With r2SCAN+rVV10, we obtain for the (100) face of half-Heusler PdYSb an E_vac − EF of 3.56 eV. Calculations on orthorhombic Be₂CuO₂F in Cmc2₁ with r2SCAN yield a G of 76 GPa and an elastic modulus of 192 GPa.